Simulation summary

- NiAuSi2 in Pmn21: DFT (PBE) enthalpy of formation -0.09 eV atom⁻¹
- Fe2 Ge1 Si1 in P21: DFT (PBE) mean atomic volume 11.9 Å^3/atom
- Au1 Cu1 Sn2 in P-31m: r2SCAN+D3(BJ) density of electronic states g(E) within roughly 0.4 eV on either side of the Fermi level 0.316 states/eV per atom
- Hf4 Si1 Zn1 in I422, uniaxial strain ∥ [110]: +1%: PET-OMAD-S (machine-learned potential) energy relative to the unstrained structure 0.830 meV atom⁻¹, tension-positive uniaxial stress 1.399 GPa
- Al1 Bi2 Ga1 in P3m1, uniaxial strain ∥ [0001]: -0.8%: rSCAN theoretical E_gap 0.00 eV
- Cu1 In1 O1 in P-42m: DFT (PBE) mean atomic volume 17.9 Å^3/atom
- As5 In6 P1 in Cm, biaxially strained by -3% in the (100) plane: GFN1-xTB (tight binding) energy relative to the unstrained structure 8.015 meV atom⁻¹, average in-plane stress (tensile positive) -1.559 GPa
- O6 Pb1 Ru1 Sr2 in I4/m: MACE-MPA-0 (machine-learned potential) mean atomic volume 14.5 Å^3/atom
- C3 Si2 in R-3m: GFN1-xTB (tight binding) mean atomic volume 10.3 Å^3/atom
- As4 K4 Ni1 Pd1 in C2/m: revPBE theoretical direct band gap 0.380 eV
- Co4 Ni1 Rh1 in Cm: PW91 density of electronic states g(E) within roughly 0.2 eV on either side of the Fermi level 0.972 states/eV per atom, electron spin polarization in an energy window around EF -55.76 %, highest spin magnetic moment among all atomic sites 1.743 μ_B
- Cu7 Na1 O4 in C2/m: PBE+D4 electron band mass 1.60 m_e
- Co1 Ta1 Ti1 in P3m1: EAM (force field) incompressibility 143 GPa
- Nb1 Sb1 Te4, freestanding sheet, uniaxial strain εyy = +3%, y in-plane and ⊥ shortest lattice vector: DFT (PBEsol) workfunction 4.48 eV
- orthorhombic tungsten monophosphide: DFT (PBE) density of electronic states g(E) within roughly 0.2 eV on either side of the Fermi level 0.416 states/eV per atom
- Mo1 S4 V1 in P-3m1: LAK density of electronic states g(E) within roughly 0.4 eV on either side of the Fermi level 0.129 states/eV per atom, electron spin polarization in an energy window around EF -35.59 %, highest spin magnetic moment among all atomic sites 0.979 μ_B
- Mg7 Ta1 in Fm-3m, uniaxial strain ∥ [001]: +3%: r2SCAN+rVV10 (remark: doubtful) density of electronic states g(E) within roughly 0.2 eV on either side of the Fermi level 0.347 states/eV per atom
- CuAu-ordered GaAlN2 in P-4m2: DFT (PBEsol) (remark: without LO-TO splitting) highest-frequency Γ mode without LO–TO splitting 687 1/cm
- InScN2 in Cm, on the lattice of InGaN2: DFT (PBEsol) electron band mass 0.35 m_e
- YTlOSe in Pmm2, +1.6% biaxial strain in the (010) plane, other dimensions held: PET-MAD-S 1.6 (machine-learned potential) (remark: doubtful: it relaxed to a cell whose proportions differ from the given one's by over 8%) energy relative to the unstrained structure 4.160 meV atom⁻¹, average in-plane stress (tensile positive) 1.333 GPa
- Zr2Ta3C5 in R-3m, -3.6% biaxial strain in the (0001) plane: RPBE density of electronic states g(E) within roughly 0.2 eV on either side of the Fermi level 0.259 states/eV per atom
- AsI3 (arsenic(III) iodide) in R-3: GLLB-SC electron band mass 0.67 m_e
- Ge3Sn in P-4m2, -1% biaxial strain in the (100) plane: MACE-MPA-0 (machine-learned potential) energy relative to the unstrained structure 1.689 meV atom⁻¹, average in-plane stress (tensile positive) -1.052 GPa
- γ-nickel: revPBE density of electronic states g(E) within roughly 0.2 eV on either side of the Fermi level 1.583 states/eV per atom, mean Fermi velocity ⟨vF⟩ 2.942 10⁵ m/s, electron spin polarization in an energy window around EF -78.60 %, highest spin magnetic moment among all atomic sites 0.653 μ_B; vs measured: ordered moment 0.6 μB (fcc, for Ni, 0 K, neutron diffraction)
- Cd1 Se1 Te1 Zn1 in P3m1: MACE-MPA-0+D3(BJ) (machine-learned potential) enthalpy of formation -0.42 eV atom⁻¹
- CsInCl4 in P42/nmc: HSE06@PBE theoretical direct band gap 5.242 eV
- In2 N3 Sb3 Sc4 in P3m1: r2SCAN+rVV10 enthalpy of formation -0.72 eV atom⁻¹
- Ge2SiN4 in Pm: PBE+D3(BJ) electron band mass 0.35 m_e
- Al3 As1 P2 in P3m1: PBEsol+D3 orientationally averaged effective hole mass (harmonic average) 0.310 m_e, G_VRH 43.03 GPa, VRH-averaged elastic modulus E 110.3 GPa, elastic stiffness c11 150.7 GPa, elastic stiffness c12 55.96 GPa
- MnB2 (manganese diboride) in P6/mmm, biaxially strained by +3% in the (0001) plane: DFT (PBEsol) magnetic moment per atom 0.00 μB per atom; vs measured: unstrained MnB2 (P6/mmm): saturation moment per atom 0.19 μB (per Mn atom, corrected for Mn3B4 impurity)
- Cu3 F12 Fe1 Na4 in Amm2: PBE+U lattice parameter along the a axis 3.983 angstrom, cell length b 8.240 angstrom, c-axis lattice parameter 16.41 angstrom
- Nb1 Si2 Ti1 in Pmmm: revPBE density of electronic states g(E) within roughly 0.2 eV on either side of the Fermi level 0.602 states/eV per atom, mean Fermi velocity ⟨vF⟩ 4.511 10⁵ m/s